{"compound": "5-atom Ni cluster on bare CoSi₂(111), ending in a Si-Co-Si trilayer", "system": "lowest flat-lying form", "method": "r2SCAN+rVV10", "remark": "the flat form isn't level", "minimum Ni–Ni distance within the cluster [Å]": 2.43, "shortest adsorbate–Si(surface) distance [Å]": 2.23, "Σq_Bader over the cluster atoms [e]": -1.12, "Hirshfeld net spin population N↑ − N↓ of the cluster [μ_B]": 1.3, "E_adh, frozen free-cluster reference (positive = bound) [eV]": 17.95}